Simulation summary

With ωB97X-D3(BJ), we obtain for the abstraction reaction IrH(PF₃)₄ + H → Ir(PF₃)₄ + H₂ in the gas phase an activation entropy at 298 K and 1 bar relative to the separated reactants on the doublet surface of -92.3 J/(mol K) and a zero-point vibrational energy contribution to the enthalpy of activation from separated reactants along the doublet path of -0.7 kJ/mol.

With ωB97X-D3(BJ), we obtain for the gas-phase protolysis Rh(hfac)(CO)2 + CH3CH(CH3)OH → Rh(CH3CH(CH3)O)(CO)2 + Hhfac (Hhfac: hexafluoroacetylacetone (enol), hfac: hexafluoroacetylacetonate) a ΔS‡(298 K, 1 bar) relative to separated reactants on the singlet surface of -176.7 J/(mol K) and a ZPE contribution to ΔH‡ relative to the separated reactants on the singlet surface of -4.8 kJ/mol.

With ωB97X-D3(BJ), we obtain for the protolytic elimination of HCl from SiHClF₂ + HF to form SiHF₃ in the gas phase a ΔS‡(298 K, 1 bar) relative to separated reactants on the singlet surface of -141.5 J/(mol K) and a ZPE contribution to ΔH‡ relative to the separated reactants on the singlet surface of 1.7 kJ/mol.

Calculations on the protolytic cleavage of a ligand from In(CH₃)₃ by CH₃C(O)OH yielding In(CH₃C(O)O)(CH₃)₂ and CH₄ in the gas phase with ωB97X-D3(BJ) yield a ΔS‡(298 K, 1 bar) relative to separated reactants on the singlet surface of -181.1 J/(mol K) and a ZPE contribution to ΔH‡ relative to the separated reactants on the singlet surface of -5.1 kJ/mol.

Calculations on the protolytic ligand exchange Al(CH₃CH(CH₃)O)(CH₃)₂ + PH₃ → Al(CH₃CH(CH₃)O)(CH₃)(PH₂) + CH₄ in the gas phase with ωB97X-D3(BJ) yield a ΔS‡(298 K, 1 bar) relative to separated reactants on the singlet surface of -174.5 J/(mol K) and a ZPE contribution to ΔH‡ relative to the separated reactants on the singlet surface of 2.5 kJ/mol.

With ωB97X-D3(BJ), we obtain for the gas-phase abstraction Rh(C2H4)2(acac) + F → Rh(CH3C(O)CHC(CH2)O)(C2H4)2 + HF (acac: acetylacetonate) an activation entropy at 298 K and 1 bar relative to the separated reactants on the doublet surface of -135.0 J/(mol K) and a zero-point vibrational energy contribution to the enthalpy of activation from separated reactants along the doublet path of -9.2 kJ/mol.

With ωB97X-D3(BJ), we obtain for the protolytic elimination of CH₄ from Ta(CH₃)Cl₂F₂ + HF to form TaCl₂F₃ in the gas phase a ΔS‡(298 K, 1 bar) relative to separated reactants on the singlet surface of -159.3 J/(mol K) and a ZPE contribution to ΔH‡ relative to the separated reactants on the singlet surface of 2.4 kJ/mol.

Calculations on the gas-phase oxidative addition Ru(Me-amd)2(CO) + CH3OH → RuH(Me-amd)2(CH3O)(CO) (Me-amd: N,N'-dimethylacetamidinate) with ωB97X-D3(BJ) yield a ΔS‡(298 K, 1 bar) relative to separated reactants on the singlet surface of -194.2 J/(mol K) and a ZPE contribution to ΔH‡ relative to the separated reactants on the singlet surface of -1.0 kJ/mol.

Calculations on the gas-phase addition Mo((CH3)3CN)2Cl2 + H2 → MoH((CH3)3CNH)((CH3)3CN)Cl2 with ωB97X-D3(BJ) yield a ΔS‡(298 K, 1 bar) relative to separated reactants on the singlet surface of -118.2 J/(mol K) and a ZPE contribution to ΔH‡ relative to the separated reactants on the singlet surface of 11.2 kJ/mol.

Calculations on the gas-phase protolysis Si(CH3)4 + CH3C(O)OH → Si(CH3)3(OC(CH3)(O)) + CH4 with ωB97X-D3(BJ) yield a ΔS‡(298 K, 1 bar) relative to separated reactants on the singlet surface of -168.2 J/(mol K) and a ZPE contribution to ΔH‡ relative to the separated reactants on the singlet surface of -3.5 kJ/mol.

With ωB97X-D3(BJ), we obtain for the protolytic elimination of HF from Mo(NH₂)₂F₄ + NH₃ to form Mo(NH₂)₃F₃ in the gas phase a ΔS‡(298 K, 1 bar) relative to separated reactants on the singlet surface of -160.5 J/(mol K) and a ZPE contribution to ΔH‡ relative to the separated reactants on the singlet surface of 3.7 kJ/mol.

With ωB97X-D3(BJ), we obtain for the gas-phase protolysis SiH2ClF + HF → SiH2F2 + HCl a ΔS‡(298 K, 1 bar) relative to separated reactants on the singlet surface of -137.1 J/(mol K) and a ZPE contribution to ΔH‡ relative to the separated reactants on the singlet surface of 4.2 kJ/mol.

Calculations on the protolytic elimination of HBr from BBr₃ + (CH₃)₃CNH₂ to form BBr₂NHC(CH₃)₃ in the gas phase with ωB97X-D3(BJ) yield a ΔS‡(298 K, 1 bar) relative to separated reactants on the singlet surface of -174.6 J/(mol K) and a ZPE contribution to ΔH‡ relative to the separated reactants on the singlet surface of -0.2 kJ/mol.

With ωB97X-D3(BJ), we obtain for the protolytic elimination of HF from WO(NH₂)₂F₂ + NH₃ to form WO(NH₂)₃F in the gas phase a ΔS‡(298 K, 1 bar) relative to separated reactants on the singlet surface of -152.7 J/(mol K) and a ZPE contribution to ΔH‡ relative to the separated reactants on the singlet surface of 3.1 kJ/mol.

Calculations on the gas-phase formation of Y(SiCl₃)Cl₂ and SiCl₄ from YCl₃ and Si₂Cl₆ by silylation with ωB97X-D3(BJ) yield a ΔS‡(298 K, 1 bar) relative to separated reactants on the singlet surface of -187.1 J/(mol K) and a ZPE contribution to ΔH‡ relative to the separated reactants on the singlet surface of 2.5 kJ/mol.

Calculations on the gas-phase addition MoOCl4 + SiH3N(CH3)2 → Mo(N(CH3)2)(SiH3O)Cl4 with ωB97X-D3(BJ) yield a ΔS‡(298 K, 1 bar) relative to separated reactants on the singlet surface of -204.0 J/(mol K) and a ZPE contribution to ΔH‡ relative to the separated reactants on the singlet surface of 7.0 kJ/mol.

With ωB97X-D3(BJ) (ωB97X-V for some structures), we obtain for the protolytic elimination of HCl from WCl₆ + CH₃SH to form W(CH₃S)Cl₅ in the gas phase a ΔS‡(298 K, 1 bar) relative to separated reactants on the singlet surface of -160.7 J/(mol K) and a ZPE contribution to ΔH‡ relative to the separated reactants on the singlet surface of -3.8 kJ/mol.

With ωB97X-D3(BJ), we obtain for the gas-phase reaction Mo(cyclo[CH2CHCHCHCHCHCH])(CO)2 + Si(NH2)(OSiH3)3 → MoH(NHSi(OSiH3)3)(cyclo[CH2CHCHCHCHCHCH])(CO)2 (second reactant: a molecular model of an amino group on oxide; surface modeled: silicon oxynitride) a ΔS‡(298 K, 1 bar) relative to separated reactants on the singlet surface of -221.8 J/(mol K) and a ZPE contribution to ΔH‡ relative to the separated reactants on the singlet surface of -6.6 kJ/mol.

Calculations on the protolytic elimination of HI from TiI₄ + PH₃ to form Ti(PH₂)I₃ in the gas phase with ωB97X-D3(BJ) yield a ΔS‡(298 K, 1 bar) relative to separated reactants on the singlet surface of -132.6 J/(mol K) and a ZPE contribution to ΔH‡ relative to the separated reactants on the singlet surface of -3.4 kJ/mol.

Calculations on the gas-phase ligand-exchange reaction ZrHF₃ + SiH₄ → ZrH₂F₂ + SiH₃F with ωB97X-D3(BJ) yield a ΔS‡(298 K, 1 bar) relative to separated reactants on the singlet surface of -144.6 J/(mol K) and a ZPE contribution to ΔH‡ relative to the separated reactants on the singlet surface of 10.1 kJ/mol.

Calculations on the gas-phase reaction MoO₂Cl₂ + CH₃C(O)OH → MoO₂(CH₃C(O)O)Cl + HCl with ωB97X-D3(BJ) yield a ΔS‡(298 K, 1 bar) relative to separated reactants on the singlet surface of -174.9 J/(mol K) and a ZPE contribution to ΔH‡ relative to the separated reactants on the singlet surface of -7.0 kJ/mol.

With ωB97X-D3(BJ), we obtain for the gas-phase addition RuOF4 + HF → Ru(OH)F5 (remark: spin-contaminated) a ΔS‡(298 K, 1 bar) relative to separated reactants on the singlet surface of -130.6 J/(mol K) and a ZPE contribution to ΔH‡ relative to the separated reactants on the singlet surface of -2.1 kJ/mol.

Calculations on the gas-phase reaction Mo((CH3)3CN)2(N(CH3)2)2 + SiH3OH → Mo((CH3)3CNH)((CH3)3CN)(N(CH3)2)2(OSiH3) (second reactant: a molecular model of a lone silanol, in its smallest model; surface modeled: silica) with ωB97X-D3(BJ) yield a ΔS‡(298 K, 1 bar) relative to separated reactants on the singlet surface of -195.1 J/(mol K) and a ZPE contribution to ΔH‡ relative to the separated reactants on the singlet surface of -2.5 kJ/mol.

With ωB97X-D3(BJ), we obtain for the gas-phase ligand exchange Mo((CH3)3CN)2(N(CH3)2)2 + SiH(CH3)3 → MoH((CH3)3CN)2(N(CH3)2) + Si(CH3)3(N(CH3)2) a ΔS‡(298 K, 1 bar) relative to separated reactants on the singlet surface of -233.5 J/(mol K) and a ZPE contribution to ΔH‡ relative to the separated reactants on the singlet surface of 11.5 kJ/mol.